[optB88-vdW//rev-vdW-DF2] reaction Ni(dmap)2* + H* → Ni(dmap)* + Hdmap* on Ni/Si-terminated NiSi(111), Hdmap: 1-dimethylamino-2-propanol, dmap: 1-dimethylamino-2-propoxide (remark: this method puts whole depositions too far uphill): reaction energy (each species adsorbed separately) = 0.41 eV
[PBEsol on HSE06 geometries] wurtzite AlN, Si_Al-Ti_Al associate, charge -1, spin 3/2, about C1 symmetry, nucleus: Ti with 4 N at 2.07 to 2.24 Å, part of the defect and with the most spin: net spin on the atom (in its Voronoi cell) = 1.687 electrons
[r2SCAN molecular dynamics] Si(100)-(2×1), with one OH and one H on each dimer, and every OH on the same side of the row, recoil ejection of Si from the surface, kick along the outward normal to the Si atom, which has 4 Si-Si bonds to the surface and lies 3.26 Å below the highest atom, 1.18 nm² cell at 0 K, one trajectory after a recoil of 14.11 eV: rise of the Si (at 53.76 fs) = 3.52 Å, rise of the Si (at 65.36 fs) = 4.04 Å, rise of the Si (at 77.36 fs) = 4.52 Å, rise of the Si (at 90.86 fs) = 5.02 Å, rise of the Si (at 105.86 fs) = 5.53 Å, rise of the Si (at 120.86 fs) = 6.02 Å
[r2SCAN on HSE06 geometries] HfO2 in Pca21, Y on Hf's site next to a vacancy of O, charge +2, spin 1/2, on the O site with 3 Hf at a mean 2.10 Å, about C1 symmetry, nucleus: Y with 7 O at 2.17 to 2.82 Å, part of the defect, 2.34 Å from the atom with the most spin (remark: the electron may be partly the host's own): net spin on the atom (in its Voronoi cell) = -0.002 electrons